Relaxed structures from a DFT study of N on O's site next to N on O's site in LaAlO3 (R-3c)

They can include metastable forms, forms that only their symmetry keeps from distorting, and reference structures, such as a clean host or a free molecule. Many lattices were held, and may come from another functional. Learned potentials proposed many of the starting structures, and made any amorphous part.

A supercell with the defect (16 Al, 16 La, 2 N and 46 O atoms, charge +2, net moment 2 μB), relaxed in r2SCAN:
80
Lattice="0 -6.1994 8.7408 -5.3688 3.0997 8.7408 -5.3688 -3.0997 -8.7408" pbc="T T T"
La -5.346 -3.068 -5.387
O -5.356 -4.626 -3.346
O -4.124 -2.239 -3.316
O -6.799 -2.383 -3.223
Al -5.396 -3.136 -2.201
O -3.972 -3.901 -1.185
La -2.829 -1.681 -1.204
La -5.337 -6.159 -1.074
O -6.641 -3.995 -1.083
La -7.988 -1.604 -1.136
O -5.409 -1.623 -1.043
Al -2.676 -4.63 0.01
Al -10.4 -0.021 0.02
N -1.564 -0.052 0.119
O -5.173 -7.701 1.016
O -8.024 -3.058 1.017
O -2.588 -2.937 0.984
O -6.85 -0.647 1.035
O -4.089 -5.235 1.111
La -5.416 -3.111 1.096
O -6.78 -5.454 1.159
O -4.149 -0.822 1.207
O -9.569 -0.87 1.308
Al -5.35 -6.2 2.185
Al -8.056 -1.561 2.2
Al -2.821 -1.618 2.262
O -1.229 -2.22 3.096
O -3.929 -6.923 3.225
O -6.606 -2.295 3.166
O -2.648 -0.026 3.194
O -6.628 -7.092 3.274
La -2.699 -4.686 3.309
La -8.036 -4.633 3.307
La -5.414 -0.006 3.294
O -5.434 -4.7 3.355
O -9.265 -2.474 3.353
O -3.944 -2.477 3.351
O -8.065 -0.044 3.354
Al -10.732 -3.106 4.38
Al -5.391 -3.104 4.374
Al -2.672 1.539 4.351
O -7.997 -6.174 5.396
O -2.643 -6.149 5.429
O -6.825 -3.751 5.429
La -8.045 -1.573 5.45
O -5.368 -1.51 5.397
O -4.087 0.823 5.382
La -5.397 -6.181 5.456
O -1.432 -3.791 5.49
La -2.702 -1.563 5.489
O -9.5 -3.928 5.585
O -4.154 -3.895 5.551
O -6.779 0.776 5.558
Al -2.792 -4.63 6.537
Al -8.035 -4.65 6.557
Al -5.355 -0.003 6.559
O -6.603 -5.386 7.545
O -3.936 -0.805 7.541
La -5.402 -3.096 7.633
O -9.224 -5.551 7.659
O -3.987 -5.536 7.657
O -2.725 -3.163 7.711
O -8.078 -3.14 7.737
O -6.632 -0.865 7.675
O -5.239 1.5 7.721
N -1.379 -5.555 7.8
Al -5.375 -6.2 8.737
Al -2.683 -1.553 8.733
O -5.352 -4.587 9.795
O -4.108 -2.218 9.833
La -5.344 -0.058 9.825
La -7.984 -4.595 9.86
La -2.839 -4.478 9.923
O -6.799 -2.313 9.938
Al -5.4 -3.068 10.955
O -3.982 -3.817 11.992
O -6.636 -3.969 12.052
O -5.438 -1.576 12.096
Al -8.047 -4.644 13.114
La -5.333 -3.132 14.165

A supercell with the defect (16 Al, 16 La, 2 N and 46 O atoms, charge +2, net moment 2 μB), relaxed in HSE06:
80
Lattice="0 -6.1994 8.7408 -5.3688 3.0997 8.7408 -5.3688 -3.0997 -8.7408" pbc="T T T"
La -5.346 -3.07 -5.371
O -5.343 -4.601 -3.379
O -4.141 -2.2 -3.307
O -6.811 -2.373 -3.202
Al -5.395 -3.138 -2.199
O -3.954 -3.911 -1.212
La -2.837 -1.675 -1.202
La -5.335 -6.158 -1.072
O -6.628 -4.032 -1.093
La -7.987 -1.612 -1.139
O -5.417 -1.651 -1.005
Al -2.676 -4.628 0.012
Al -10.387 -0.025 0.024
N -1.558 -0.019 0.084
O -2.582 -2.908 0.95
O -5.155 -7.668 0.965
O -8.026 -3.028 0.974
O -6.863 -0.609 1.048
O -4.104 -5.193 1.122
La -5.42 -3.108 1.093
O -6.796 -5.438 1.187
O -4.16 -0.807 1.233
O -9.587 -0.848 1.35
Al -5.349 -6.203 2.182
Al -8.057 -1.562 2.202
Al -2.824 -1.627 2.265
O -6.593 -2.317 3.133
O -1.216 -2.228 3.071
O -3.912 -6.944 3.191
O -2.658 -0.053 3.229
O -6.616 -7.134 3.255
La -2.699 -4.694 3.311
La -8.031 -4.637 3.309
O -9.251 -2.515 3.346
O -3.93 -2.521 3.341
La -5.417 -0.009 3.294
O -5.441 -4.733 3.398
O -8.062 -0.077 3.402
Al -2.672 1.539 4.349
Al -10.734 -3.108 4.382
Al -5.394 -3.104 4.373
O -7.984 -6.146 5.354
O -2.641 -6.118 5.388
O -6.844 -3.71 5.439
O -5.366 -1.476 5.351
O -4.1 0.867 5.396
La -5.397 -6.177 5.457
O -1.456 -3.743 5.493
La -8.046 -1.57 5.451
La -2.704 -1.561 5.483
O -9.521 -3.92 5.619
O -4.177 -3.873 5.584
O -6.792 0.802 5.593
Al -2.798 -4.623 6.533
Al -8.035 -4.651 6.558
Al -5.355 -0.001 6.563
O -6.585 -5.397 7.516
O -3.923 -0.828 7.507
O -9.2 -5.604 7.647
O -3.975 -5.58 7.641
La -5.405 -3.095 7.636
O -6.619 -0.904 7.667
N -1.358 -5.562 7.756
O -8.087 -3.168 7.777
O -2.737 -3.191 7.751
O -5.231 1.464 7.775
Al -5.377 -6.199 8.736
Al -2.686 -1.555 8.73
O -5.344 -4.559 9.756
O -4.117 -2.19 9.845
La -5.345 -0.051 9.826
La -7.983 -4.591 9.859
La -2.847 -4.472 9.919
O -6.814 -2.297 9.967
Al -5.401 -3.065 10.955
O -6.622 -4.008 12.042
O -3.973 -3.828 11.97
O -5.45 -1.603 12.137
Al -8.046 -4.644 13.116
La -5.33 -3.136 14.157

A supercell with the defect (16 Al, 16 La, 2 N and 46 O atoms, charge +2, net moment 2 μB), relaxed in PBEsol:
80
Lattice="0 -6.1994 8.7408 -5.3688 3.0997 8.7408 -5.3688 -3.0997 -8.7408" pbc="T T T"
La -5.345 -3.069 -5.37
O -5.328 -4.591 -3.392
O -4.143 -2.183 -3.3
O -6.813 -2.369 -3.198
Al -5.395 -3.136 -2.198
O -3.955 -3.913 -1.213
La -2.831 -1.675 -1.2
La -5.337 -6.162 -1.077
O -6.63 -4.048 -1.105
La -7.988 -1.611 -1.14
O -5.429 -1.659 -0.991
Al -2.677 -4.629 0.011
Al -10.4 -0.025 0.023
N -1.578 -0.027 0.106
O -2.569 -2.908 0.938
O -5.157 -7.661 0.951
O -8.017 -3.014 0.957
O -4.104 -5.183 1.132
La -5.419 -3.108 1.093
O -6.864 -0.592 1.058
O -6.795 -5.429 1.192
O -4.16 -0.803 1.235
O -9.591 -0.844 1.357
Al -5.35 -6.202 2.181
Al -8.056 -1.562 2.201
Al -2.816 -1.624 2.256
O -6.589 -2.32 3.127
O -1.211 -2.229 3.072
O -6.615 -7.145 3.245
O -3.911 -6.947 3.187
O -2.667 -0.058 3.247
La -2.698 -4.693 3.307
La -8.029 -4.639 3.31
O -9.249 -2.533 3.334
O -3.926 -2.538 3.328
La -5.414 -0.009 3.293
O -5.45 -4.742 3.41
O -8.073 -0.088 3.415
Al -10.734 -3.106 4.38
Al -5.392 -3.103 4.372
Al -2.672 1.541 4.35
O -7.968 -6.134 5.342
O -5.351 -1.465 5.334
O -2.617 -6.11 5.375
O -6.841 -3.692 5.448
O -4.102 0.886 5.411
La -5.396 -6.176 5.459
O -1.45 -3.727 5.512
La -8.047 -1.568 5.451
La -2.705 -1.558 5.477
O -9.521 -3.918 5.617
O -4.174 -3.87 5.587
O -6.793 0.8 5.593
Al -2.79 -4.626 6.538
Al -8.035 -4.649 6.556
Al -5.357 -0.001 6.561
O -6.585 -5.397 7.514
O -3.924 -0.831 7.504
O -9.204 -5.62 7.631
O -3.975 -5.602 7.623
La -5.403 -3.096 7.636
O -6.619 -0.92 7.653
N -1.369 -5.566 7.765
O -8.1 -3.176 7.787
O -2.751 -3.2 7.767
O -5.252 1.458 7.786
Al -5.376 -6.199 8.736
Al -2.685 -1.552 8.732
O -5.332 -4.55 9.74
La -5.344 -0.048 9.826
La -7.983 -4.591 9.856
La -2.841 -4.469 9.923
O -4.114 -2.174 9.857
O -6.814 -2.297 9.966
Al -5.4 -3.066 10.954
O -6.621 -4.028 12.028
O -3.974 -3.827 11.972
O -5.469 -1.612 12.149
Al -8.045 -4.646 13.115
La -5.335 -3.132 14.162

A supercell with the defect (16 Al, 16 La, 2 N and 46 O atoms, charge +2, net moment 2 μB), relaxed in RPBE:
80
Lattice="0 -6.1994 8.7408 -5.3688 3.0997 8.7408 -5.3688 -3.0997 -8.7408" pbc="T T T"
La -5.35 -3.067 -5.385
O -5.334 -4.593 -3.393
O -4.137 -2.192 -3.3
O -6.806 -2.365 -3.206
Al -5.395 -3.136 -2.201
O -3.962 -3.917 -1.208
La -2.824 -1.679 -1.203
La -5.34 -6.167 -1.076
O -6.636 -4.043 -1.112
La -7.99 -1.606 -1.139
O -5.429 -1.655 -0.998
Al -2.677 -4.63 0.009
Al -10.408 -0.023 0.02
N -1.581 -0.068 0.165
O -2.569 -2.911 0.94
O -5.165 -7.667 0.966
O -8.015 -3.017 0.96
O -4.096 -5.191 1.135
La -5.414 -3.108 1.091
O -6.859 -0.599 1.058
O -6.785 -5.427 1.184
O -4.156 -0.802 1.226
O -9.582 -0.844 1.339
Al -5.349 -6.197 2.183
Al -8.055 -1.561 2.198
Al -2.812 -1.616 2.247
O -6.595 -2.318 3.135
O -1.216 -2.229 3.075
O -6.621 -7.132 3.245
O -3.918 -6.941 3.2
O -2.66 -0.05 3.234
La -2.696 -4.687 3.308
La -8.032 -4.636 3.308
O -9.257 -2.523 3.325
O -3.929 -2.524 3.321
La -5.41 -0.007 3.29
O -5.447 -4.734 3.403
O -8.077 -0.081 3.403
Al -10.732 -3.105 4.378
Al -5.388 -3.102 4.371
Al -2.672 1.543 4.351
O -7.973 -6.137 5.349
O -5.347 -1.471 5.339
O -2.608 -6.118 5.393
La -8.048 -1.569 5.448
O -4.092 0.874 5.411
La -5.395 -6.179 5.459
O -6.828 -3.7 5.454
O -1.431 -3.746 5.527
La -2.702 -1.559 5.474
O -9.506 -3.909 5.604
O -4.156 -3.869 5.575
O -6.785 0.796 5.58
Al -2.788 -4.631 6.545
Al -8.035 -4.646 6.555
Al -5.355 -0.004 6.557
O -6.6 -5.404 7.525
O -3.932 -0.834 7.512
O -9.23 -5.601 7.62
O -3.986 -5.591 7.622
La -5.401 -3.096 7.636
O -6.627 -0.913 7.647
N -1.391 -5.588 7.819
O -8.098 -3.175 7.783
O -2.741 -3.201 7.765
O -5.261 1.463 7.771
Al -5.378 -6.2 8.736
Al -2.684 -1.552 8.732
O -5.334 -4.553 9.746
La -5.346 -0.045 9.822
La -7.986 -4.593 9.858
La -2.836 -4.471 9.927
O -4.108 -2.176 9.861
O -6.806 -2.294 9.958
Al -5.401 -3.065 10.954
O -6.629 -4.017 12.026
O -3.982 -3.829 11.98
O -5.467 -1.606 12.144
Al -8.045 -4.646 13.114
La -5.337 -3.13 14.169
